Calculated properties

HHgOF (Pmn21) by DFT (r2SCAN) => E_f -1.09 eV per atom
Ca₈Te₃SeH₈ (C2/m, No. 12) by DFT (r2SCAN) => E_f -1.18 eV per atom
BiPt₁₆As (C2/m, No. 12) by DFT (LDA) (remark: doubtful: it includes the strain energy of another functional's geometry) => E_f 0.03 eV per atom
CoPd₂ZrSi₄ (Pm, No. 6) by OFR2 (remark: doubtful: it includes the strain energy of another functional's geometry) => E_f -0.50 eV per atom
Al₂GaInN₃P (Imm2, No. 44) by vdW-DF (remark: doubtful: it includes the strain energy of another functional's geometry) => E_f -0.62 eV per atom
Cu₂Ir₉Fe (P4/mmm, No. 123) by SOGGA (remark: doubtful: it includes the strain energy of another functional's geometry) => E_f 0.15 eV per atom
AgMo₃O₈ (C2/m, No. 12) by DFT (LDA) (remark: doubtful: it includes the strain energy of another functional's geometry) => E_f -1.91 eV per atom
MoRuNb₂ (P4/mmm, No. 123) by RPA@r²SCAN => E_f -0.26 eV per atom